Calculations on a silicon–vacancy defect pair ($\mathrm{Si_{Ga}}$–$\mathrm{V_{Ga}}$) in α-GaN (charge 0, C1 symmetry, local vibrational mode: the 5th highest of 7, in a phonon gap) with r2SCAN meta-GGA (remark: the ground state's spin is unsure) yield a proportion of the vibrational mode's kinetic energy carried by an N neighbour 1.80 Å away from the Si of the defect (3rd greatest share of 3 such neighbours) of 0.03 and a polar angle θ of the displacement relative to c (defect Si) of 89 deg.